| Compound | System | Theory | Remark | Result |
|---|---|---|---|---|
| Mg in place of one Si atom 3.3 Å below the Ni/Si-terminated NiSi(010) surface | axes b < a < c | rev-vdW-DF2 | this method missed its lab check on pure metals | E_sub (Mg replacing Si, solid Mg and Si as references) 0.58 eV; ΔE_seg (this site minus the equivalent site at 5.0 Å depth) -0.17 eV |
| Pd in place of one Si atom 4.6 Å below the Si/Ti-terminated C54-TiSi2(131) surface | axes a < b < c | rev-vdW-DF2 | this method missed its lab check on pure metals | E_sub (Pd replacing Si, solid Pd and Si as references) 1.13 eV |
| Si-terminated MnP-type RhSi(011) surface with one Si atom of its top plane replaced by Ir | unit cell with b < a < c | RPBE on rescaled rev-vdW-DF2 geometries | the same calculation in rev-vdW-DF2 missed its lab check on pure metals | E_sub (Ir replacing Si, solid Ir and Si as references) 2.79 eV; ΔE_seg (this site minus the equivalent site at 4.2 Å depth) -0.80 eV |
| Pt_Mo defect 4.6 Å beneath the Si-terminated hexagonal MoSi2(10-11) surface | - | r2SCAN+rVV10 on rescaled rev-vdW-DF2 geometries | the same calculation in rev-vdW-DF2 missed its lab check on pure metals | E_sub (Pt replacing Mo, solid Pt and Mo as references) 1.33 eV |
| Ag in place of one Si atom in the top plane of the Si/Ti-terminated TiSi(210) surface | axes b < c < a | rev-vdW-DF2 | this method missed its lab check on pure metals | E_sub (Ag replacing Si, solid Ag and Si as references) 2.07 eV; ΔE_seg (this site minus the equivalent site at 5.0 Å depth) -0.36 eV |
| Ag in place of one Ru atom 2.3 Å below the Ru(10-11) surface | - | r2SCAN+rVV10 on rescaled rev-vdW-DF2 geometries | the same calculation in rev-vdW-DF2 missed its lab check on pure metals | E_sub (Ag replacing Ru, solid Ag and Ru as references) 2.27 eV; ΔE_seg (this site minus the equivalent site at 4.4 Å depth) 0.42 eV |
| Pd in place of one Ni atom 3.4 Å below the ferromagnetic Ni(100) surface | - | BEEF-vdW on rescaled rev-vdW-DF2 geometries | the same calculation in rev-vdW-DF2 missed its lab check on pure metals | Pd-on-Ni substitutional formation energy E_form with chemical potentials from the elemental solids (Ni ferromagnetic) 0.26 eV; ΔE_seg (this site minus the equivalent site at 5.2 Å depth) -0.01 eV |
| substitutional Nb at the Ni site 1.4 Å below the Al-terminated NiAl(100) surface | - | RPBE on rescaled rev-vdW-DF2 geometries | the same calculation in rev-vdW-DF2 missed its lab check on pure metals; the clean slab may be magnetic; metastable, as a structure with a displaced host atom lies lower | Nb-on-Ni substitutional formation energy E_form with chemical potentials from the elemental solids (Ni ferromagnetic) 1.43 eV |
| substitutional Sc at the Al site 2.7 Å below the Al-terminated γ-TiAl(110) surface | indices in the basis of the four-atom cell's lattice vectors | r2SCAN+rVV10 on rescaled rev-vdW-DF2 geometries | the same calculation in rev-vdW-DF2 missed its lab check on pure metals; the slab may have a lower magnetic state | E_sub (Sc replacing Al, solid Sc and Al as references) 1.70 eV; ΔE_seg (this site minus the equivalent site at 5.5 Å depth) -0.07 eV |